| formula | space group | functional | result |
|---|---|---|---|
| HfZrRh2Cu2In2 | P-4m2 | r2SCAN | electrons per atom (filled shells, Cu 3d) 9.7; band centre from the Fermi level (filled shells, Cu 3d) -3.41 eV; electrons per atom (filled shells, In 5s) 1.1; band centre from the Fermi level (filled shells, In 5s) -6.64 eV; electrons per atom (filled shells, In 5p) 2.5; band centre from the Fermi level (filled shells, In 5p) -3.16 eV |
| PtAuF₆ | C2/c | r2SCAN | volume 15.1 Å³ per atom |
| Rb₃NiO₃ | Cmcm | r²SCAN+U shifted to the HSE06 gap | onset of direct absorption at 1 per μm 2.84 eV; computed onset above band gap 0.03 eV; onset of direct absorption at 10 per μm 2.84 eV; direct absorption at 589 nm 0.00 per μm; efficiency of an ideal solar cell 0.5 μm thick by direct absorption 4.9 % |
| La₄Co₃MnO₁₂ | P-1 | r²SCAN+U | bulk modulus 162 GPa |
| Ba₂ZnAl₅ | Cmcm | r2SCAN | formation energy -0.20 eV per atom |
| USe₂Br₂ | C2/m | r²SCAN+rVV10 | formation energy -1.31 eV per atom |
| C₁₉H₁₄Cl₂O₃ | P2₁ | r²SCAN+SOC | valence spin splitting 0.00 meV; conduction spin splitting 0.00 meV |
| Bi₂Cu₂ScO₄Se₂ | I4/mmm | r²SCAN+rVV10 | field gradient Vzz (Bi) -27.8 ×10²¹ V/m²; field gradient's asymmetry (Bi) 0.00; quadrupole coupling size (Bi) 283 MHz; highest NQR line (Bi) 47.2 MHz; field gradient Vzz (Cu) 1.70 ×10²¹ V/m²; field gradient's asymmetry (Cu) 0.00 |